The NV center (N(C)–Vac(C)) in diamond (C) (charge q = -1, electron spin 1, symmetry ≈ C_3v) was studied in DD-PBE0 on HSE06 geometries (remark: such values missed their lab check; not corrected for spin contamination), where its D_SS equals 3317 MHz and its magnitude of the zero-field splitting parameter E (spin-spin contribution only) equals 0.00 MHz.
Within DD-PBE0 on HSE06 geometries, a carbon–silicon divacancy (Vac(C)–Vac(Si)) in β-SiC (3C phase, net charge +1, total spin 3/2, approximate point group C3v) (remark: such values missed their lab check; a state with opposed spins is lower; not HSE06's ground state; not corrected for spin contamination) is found to have a D_SS of 1383 MHz and a magnitude of the zero-field splitting parameter E (spin-spin contribution only) of 0.00 MHz.
Within DD-PBE0 on HSE06 geometries, a vacancy of Ga in zinc-blende GaP [F-43m] (charge -1, spin 1, about C3v symmetry) (remark: such values missed their lab check; not corrected for spin contamination) is found to have a D_SS of 766 MHz and a magnitude of the zero-field splitting parameter E (spin-spin contribution only) of 0.00 MHz.
An aluminum-on-nitrogen antisite (Al(N)) in wurtzite AlN [P6₃mc] (charge q = 0, electron spin 1, symmetry ≈ C_3v) was studied in r2SCAN on HSE06 geometries (remark: such values missed their lab check; not corrected for spin contamination), where its D_SS equals 3701 MHz and its magnitude of the zero-field splitting parameter E (spin-spin contribution only) equals 0.00 MHz.